Calculated properties

* (110)-oriented GaY3Zn2 surface in P4/mmm, t_film = 7.5 Å: PET-OMAD-S (machine-learned potential) specific surface energy 1.06 J m-2
* (11-20)-oriented Cr2SbTe6 surface in P-31m, t_film = 3.5 Å: PBEsol (remark: not the ground state) specific surface energy 0.50 J m-2
* (311)-oriented Rh3Sc surface in Pm-3m, t_film = 7.0 Å: r2SCAN specific surface energy 2.32 J m-2
* (110)-oriented BaMg3 surface in Fm-3m, t_film = 16.5 Å: r2SCAN specific surface energy 0.53 J m-2
* Ag2PbMnCl6 in R-3, (11-20) surface, 13.3 Å film: PET-OMat-S (machine-learned potential) specific surface energy 0.11 J m-2
* hafnon (hafnium(IV) silicate), (110) surface plane, t_film = 4.6 Å: r2SCAN specific surface energy 1.53 J m-2
* (10-10)-oriented GaIn2La3 surface in P-3m1, t_film = 14.1 Å: r2SCAN specific surface energy 0.91 J m-2
* (110)-oriented GaIr2Zn surface in P4/mmm, t_film = 6.4 Å: PBEsol specific surface energy 2.05 J m-2
* BeCd3Te4 in I-42m, (100) surface, 12.5 Å film: MACE-MPA-0 (machine-learned potential) specific surface energy 0.54 J m-2
* (010)-oriented AgGeP3Si surface in Cm, t_film = 3.8 Å: PBEsol specific surface energy 0.63 J m-2
* (010)-oriented PtSrZn surface in Pnma, t_film = 4.4 Å: r²SCAN+SOC specific surface energy 0.73 J m-2
* MoZn3 in P63/mmc, (0001) surface, 15.5 Å film: r2SCAN specific surface energy 1.85 J m-2
* (100)-oriented orthorhombic antiperovskite Ba3GeO surface, t_film = 3.8 Å: SOGGA (remark: doubtful: it includes the strain energy of another functional's geometry) specific surface energy 0.56 J m-2
* CaNi4Si2 in P42/mnm, (001) surface, 3.6 Å film: MACE-MPA-0 (machine-learned potential) specific surface energy 1.64 J m-2
* (10-11)-oriented Ag6Cu surface in R-3, t_film = 14.2 Å: r2SCAN specific surface energy 1.14 J m-2
* (0001)-oriented Ag7Pd2 surface in P-31m, t_film = 13.9 Å: PBEsol specific surface energy 1.05 J m-2
* (100)-oriented AlZn surface in P4/nmm, t_film = 7.0 Å: HSE06 (remark: doubtful: it includes the strain energy of another functional's geometry) specific surface energy 0.96 J m-2
* (010)-oriented InPRb surface in C2/m, t_film = 4.2 Å: r2SCAN specific surface energy 0.46 J m-2
* (010)-oriented ordered Hf0.5Zr0.25Ti0.25N surface in C2/m, t_film = 7.9 Å: LDA (remark: doubtful: it includes the strain energy of another functional's geometry) specific surface energy 3.37 J m-2
* Hf2TaIr in P4/mmm, (110) surface, 6.9 Å film: r2SCAN specific surface energy 2.17 J m-2
* MgCdHgTe3 in Cm, (010) surface, 9.2 Å film: r²SCAN+rVV10 (remark: doubtful: it includes the strain energy of another functional's geometry) specific surface energy 0.35 J m-2
* ZnPo in F-43m, (110) surface, 11.1 Å film: PBEsol specific surface energy 0.27 J m-2
* (110)-oriented AlCoCuIr surface in F-43m, t_film = 6.2 Å: PBEsol specific surface energy 2.23 J m-2
* YPd2Ga in Pnma, (100) surface, 10.9 Å film: WC (remark: doubtful: it includes the strain energy of another functional's geometry) specific surface energy 1.71 J m-2
* In3Ga2Te5 in I4/mmm, (100) surface, 8.6 Å film: PBEsol specific surface energy 0.34 J m-2
* Y2Rh2Zn in Immm, (010) surface, 5.8 Å film: HSE03 (remark: doubtful: it includes the strain energy of another functional's geometry) specific surface energy 1.41 J m-2
* (10-11)-oriented Ag4Se5Sn2 surface in R-3m, t_film = 3.6 Å: SCAN+rVV10 (remark: doubtful: it includes the strain energy of another functional's geometry) specific surface energy 0.37 J m-2
* (100)-oriented AlCu2Zr5 surface in I4/mmm, t_film = 8.6 Å: PBEsol specific surface energy 1.80 J m-2
* (010)-oriented Cs2NiPo2 surface in Immm, t_film = 8.4 Å: HSE12 (remark: doubtful: it includes the strain energy of another functional's geometry) specific surface energy 0.29 J m-2
* (11-20)-oriented BaInRh2 surface in R-3m, t_film = 4.6 Å: SevenNet-0 (machine-learned potential) specific surface energy 0.87 J m-2
* (101)-oriented GeZr2 surface in I4/mcm, t_film = 6.2 Å: PBEsol specific surface energy 2.06 J m-2
* PbS2 in Pnnm, (010) surface, 10.5 Å film: r2SCAN specific surface energy 0.21 J m-2